First-principles data

r²SCAN on HSE06 geometries run on Si, Ge-vacancy complex (V_{Si}–Ge_{Si}), charge -1, spin 3/2, about C3v symmetry, nucleus: Si with 3 Si at 2.36 to 2.37 Å, with the most spin, mean of 3 alike (remark: the ground state is unsure; the isotropic part lacks core polarization) finished: isotropic ²⁹Si hyperfine coupling a = -161 MHz, axial ²⁹Si hyperfine coupling b (A∥ = a + 2b) = -14.6 MHz